Computed values

GGA-PBEsol gives a (0001)-oriented slab of Pt<sub>2</sub>Ga<sub>3</sub> (with a thickness of about 10 Å) a density of states within about 0.2 eV of the Fermi level of 0.190 states/eV per atom. LDA predicts that trigonal Cu<sub>2</sub>HfP<sub>2</sub> [P-3m1, no. 164] has a density of states within about 0.2 eV of the Fermi level of 0.131 states/eV per atom. GGA-PBEsol predicts that the (11-20) surface of MgZrSb2 [R-3m] (8.1 Å film) (remark: doubtful) has a density of states within about 0.2 eV of the Fermi level of 0.304 states/eV per atom. GGA-PBEsol gives the (110) surface of L10 FePd [P4/mmm] (3.8 Å film) a density of states within about 0.2 eV of the Fermi level of 1.004 states/eV per atom, a spin polarisation near the Fermi level of -66.39 % and a largest spin moment on one atom of 3.034 μB. LDA predicts that a (100)-oriented slab of ThCo<sub>2</sub>As<sub>2</sub> (approximately 8 Å thick, indexed in the unit cell of the ordered structure) has a density of states within about 0.2 eV of the Fermi level of 0.803 states/eV per atom, a spin polarisation near the Fermi level of 4.08 % and a largest spin moment on one atom of 0.350 μB. r²SCAN gives the (110) face of orthorhombic AgPAsI [Pmm2, no. 25] (t<sub>film</sub> = 8.2 Å) (remark: doubtful) a density of states within about 0.2 eV of the Fermi level of 0.151 states/eV per atom. LDA predicts that Zr2N [P42/mnm] has a density of states within about 0.2 eV of the Fermi level of 0.527 states/eV per atom. LDA gives CuPt-ordered InGaSb2 [R3m] (remark: doubtful) a density of states within about 0.2 eV of the Fermi level of 0.029 states/eV per atom. LDA gives trigonal Co<sub>2</sub>Pd [P-3m1, no. 164] a density of states within about 0.2 eV of the Fermi level of 0.830 states/eV per atom, a mean Fermi velocity of 3.921 10⁵ m/s, a spin polarisation near the Fermi level of -58.64 % and a largest spin moment on one atom of 1.780 μB. GGA-PBEsol gives cubic manganese [Fm-3m, no. 225] (remark: doubtful) a density of states within about 0.2 eV of the Fermi level of 1.425 states/eV per atom and a mean Fermi velocity of 4.110 10⁵ m/s. GGA-PBE gives hexagonal TaNb<sub>2</sub>P<sub>3</sub> [P-6m2, no. 187] a density of states within about 0.2 eV of the Fermi level of 0.211 states/eV per atom. r²SCAN predicts that rhombohedral nickel subsulfide [R32, no. 155] has a density of states within about 0.2 eV of the Fermi level of 0.388 states/eV per atom.